Within r2SCAN, ordered In<sub>0.25</sub>Al<sub>0.75</sub>N (space group Cm, #8) is found to have an average atomic volume at room temperature of 11.72 Å³ per atom, a crystal density (300 K) of 4.46 g cm⁻³, a bulk modulus without zero-point or thermal effects of 189 GPa, a bulk modulus at 0 K of 184 GPa, a bulk modulus at room temperature of 183 GPa and a C<sub>p</sub>(300 K) of 33.0 J/(mol K).